First-principles data

Crystal  Symmetry  Method  Result
Th4Si2AsSe  I4/mmm  r2SCAN+rVV10  intraband plasma frequency 4.26 eV; RMS Fermi velocity 5.84 ×10⁵ m/s; electrical resistivity times electron MFP 16.2 ×10⁻¹⁶ Ω m²; ħω_p,min 4.25 eV; maximum plasma frequency 4.27 eV; ρ0λ along the best axis 15.8 ×10⁻¹⁶ Ω m²
Pd4AgSn  C2/m  r2SCAN meta-GGA  intraband plasma frequency 5.97 eV; RMS Fermi velocity 7.61 ×10⁵ m/s; electrical resistivity times electron MFP 10.9 ×10⁻¹⁶ Ω m²; ħω_p,min 5.36 eV; maximum plasma frequency 6.25 eV; ρ0λ along the best axis 10.3 ×10⁻¹⁶ Ω m²
Hf2TiNi2Pd2As4  Pm  r2SCAN meta-GGA  intraband plasma frequency 0.83 eV; RMS Fermi velocity 1.78 ×10⁵ m/s; electrical resistivity times electron MFP 141 ×10⁻¹⁶ Ω m²; ħω_p,min 0.40 eV; maximum plasma frequency 1.10 eV; ρ0λ along the best axis 76.6 ×10⁻¹⁶ Ω m²
Mg2Pt2Zn3  C2/m  r2SCAN meta-GGA  intraband plasma frequency 5.66 eV; RMS Fermi velocity 9.06 ×10⁵ m/s; electrical resistivity times electron MFP 14.5 ×10⁻¹⁶ Ω m²; ħω_p,min 4.44 eV; maximum plasma frequency 6.85 eV; ρ0λ along the best axis 10.3 ×10⁻¹⁶ Ω m²
Sr3Pd4Sn2  C2/m  r2SCAN meta-GGA  intraband plasma frequency 3.75 eV; RMS Fermi velocity 5.10 ×10⁵ m/s; electrical resistivity times electron MFP 20.6 ×10⁻¹⁶ Ω m²; ħω_p,min 1.46 eV; maximum plasma frequency 5.37 eV; ρ0λ along the best axis 11.6 ×10⁻¹⁶ Ω m²
CaYPt2  Amm2  r2SCAN meta-GGA  intraband plasma frequency 4.26 eV; RMS Fermi velocity 6.05 ×10⁵ m/s; electrical resistivity times electron MFP 17.5 ×10⁻¹⁶ Ω m²; ħω_p,min 3.36 eV; maximum plasma frequency 5.07 eV; ρ0λ along the best axis 13.0 ×10⁻¹⁶ Ω m²
Zr7Co2Au2  Imm2  r2SCAN meta-GGA  intraband plasma frequency 2.41 eV; RMS Fermi velocity 2.40 ×10⁵ m/s; electrical resistivity times electron MFP 22.3 ×10⁻¹⁶ Ω m²; ħω_p,min 1.48 eV; maximum plasma frequency 3.54 eV; ρ0λ along the best axis 10.8 ×10⁻¹⁶ Ω m²
Sr2Au4Ga3Sn  P-4m2  r2SCAN meta-GGA  intraband plasma frequency 4.90 eV; RMS Fermi velocity 7.23 ×10⁵ m/s; electrical resistivity times electron MFP 15.5 ×10⁻¹⁶ Ω m²; ħω_p,min 2.97 eV; maximum plasma frequency 5.63 eV; ρ0λ along the best axis 11.5 ×10⁻¹⁶ Ω m²
Y2Re3Si5  P4/mnc  r2SCAN meta-GGA  intraband plasma frequency 1.96 eV; RMS Fermi velocity 2.69 ×10⁵ m/s; electrical resistivity times electron MFP 37.2 ×10⁻¹⁶ Ω m²; ħω_p,min 1.18 eV; maximum plasma frequency 2.97 eV; ρ0λ along the best axis 17.6 ×10⁻¹⁶ Ω m²
Y2CuZn2  C2/m  r2SCAN meta-GGA  intraband plasma frequency 2.92 eV; RMS Fermi velocity 3.05 ×10⁵ m/s; electrical resistivity times electron MFP 19.4 ×10⁻¹⁶ Ω m²; ħω_p,min 2.40 eV; maximum plasma frequency 3.30 eV; ρ0λ along the best axis 16.3 ×10⁻¹⁶ Ω m²
La5Pt2Bi  I4/mcm  r2SCAN meta-GGA  intraband plasma frequency 2.14 eV; RMS Fermi velocity 2.54 ×10⁵ m/s; electrical resistivity times electron MFP 30.0 ×10⁻¹⁶ Ω m²; ħω_p,min 1.72 eV; maximum plasma frequency 2.32 eV; ρ0λ along the best axis 26.6 ×10⁻¹⁶ Ω m²
Rb2K2Hg2O  C2/m  r2SCAN meta-GGA  intraband plasma frequency 2.03 eV; RMS Fermi velocity 4.55 ×10⁵ m/s; electrical resistivity times electron MFP 57.0 ×10⁻¹⁶ Ω m²; ħω_p,min 0.84 eV; maximum plasma frequency 3.18 eV; ρ0λ along the best axis 24.4 ×10⁻¹⁶ Ω m²
Sc4NiPdCu2  R-3m  r2SCAN meta-GGA  intraband plasma frequency 5.42 eV; RMS Fermi velocity 5.22 ×10⁵ m/s; electrical resistivity times electron MFP 9.07 ×10⁻¹⁶ Ω m²; ħω_p,min 5.34 eV; maximum plasma frequency 5.47 eV; ρ0λ along the best axis 8.93 ×10⁻¹⁶ Ω m²
Sc4PtGaO  Cmcm  r2SCAN meta-GGA  intraband plasma frequency 2.28 eV; RMS Fermi velocity 2.56 ×10⁵ m/s; electrical resistivity times electron MFP 27.6 ×10⁻¹⁶ Ω m²; ħω_p,min 1.06 eV; maximum plasma frequency 2.73 eV; ρ0λ along the best axis 19.4 ×10⁻¹⁶ Ω m²
Y5Zn2Al  I4/mcm  r2SCAN meta-GGA  intraband plasma frequency 1.90 eV; RMS Fermi velocity 1.97 ×10⁵ m/s; electrical resistivity times electron MFP 29.1 ×10⁻¹⁶ Ω m²; ħω_p,min 1.82 eV; maximum plasma frequency 2.06 eV; ρ0λ along the best axis 24.6 ×10⁻¹⁶ Ω m²
Nb2Pd8Pt  C2/m  r2SCAN meta-GGA  intraband plasma frequency 2.66 eV; RMS Fermi velocity 2.47 ×10⁵ m/s; electrical resistivity times electron MFP 19.4 ×10⁻¹⁶ Ω m²; ħω_p,min 2.41 eV; maximum plasma frequency 2.85 eV; ρ0λ along the best axis 17.8 ×10⁻¹⁶ Ω m²
PtZnSn  F-43m  r2SCAN meta-GGA  intraband plasma frequency 8.15 eV; RMS Fermi velocity 11.7 ×10⁵ m/s; electrical resistivity times electron MFP 8.80 ×10⁻¹⁶ Ω m²
Ca2ZrNi9  R-3m  r2SCAN meta-GGA  intraband plasma frequency 2.94 eV; RMS Fermi velocity 2.58 ×10⁵ m/s; electrical resistivity times electron MFP 16.0 ×10⁻¹⁶ Ω m²; ħω_p,min 2.77 eV; maximum plasma frequency 3.02 eV; ρ0λ along the best axis 15.3 ×10⁻¹⁶ Ω m²
Rh4Zn2SnSi  P4/mmm  r2SCAN meta-GGA  intraband plasma frequency 5.16 eV; RMS Fermi velocity 7.03 ×10⁵ m/s; electrical resistivity times electron MFP 13.8 ×10⁻¹⁶ Ω m²; ħω_p,min 4.81 eV; maximum plasma frequency 5.80 eV; ρ0λ along the best axis 10.3 ×10⁻¹⁶ Ω m²
Li8Pb3  R-3m  r2SCAN meta-GGA  intraband plasma frequency 3.97 eV; RMS Fermi velocity 7.71 ×10⁵ m/s; electrical resistivity times electron MFP 25.0 ×10⁻¹⁶ Ω m²; ħω_p,min 2.70 eV; maximum plasma frequency 4.47 eV; ρ0λ along the best axis 20.0 ×10⁻¹⁶ Ω m²
Cs2UNpS4  P2/m  r2SCAN+rVV10  intraband plasma frequency 0.86 eV; RMS Fermi velocity 2.34 ×10⁵ m/s; electrical resistivity times electron MFP 173 ×10⁻¹⁶ Ω m²; ħω_p,min 0.34 eV; maximum plasma frequency 1.11 eV; ρ0λ along the best axis 104 ×10⁻¹⁶ Ω m²
SrNi2In  Pmma  r2SCAN meta-GGA  intraband plasma frequency 4.04 eV; RMS Fermi velocity 4.08 ×10⁵ m/s; electrical resistivity times electron MFP 13.5 ×10⁻¹⁶ Ω m²; ħω_p,min 3.38 eV; maximum plasma frequency 4.43 eV; ρ0λ along the best axis 11.5 ×10⁻¹⁶ Ω m²
RhNb3Se6  P6_322  r2SCAN meta-GGA  intraband plasma frequency 1.36 eV; RMS Fermi velocity 1.86 ×10⁵ m/s; electrical resistivity times electron MFP 55.3 ×10⁻¹⁶ Ω m²; ħω_p,min 1.18 eV; maximum plasma frequency 1.67 eV; ρ0λ along the best axis 41.9 ×10⁻¹⁶ Ω m²
TiCoCuZn  F-43m  r2SCAN meta-GGA  intraband plasma frequency 3.66 eV; RMS Fermi velocity 3.70 ×10⁵ m/s; electrical resistivity times electron MFP 14.1 ×10⁻¹⁶ Ω m²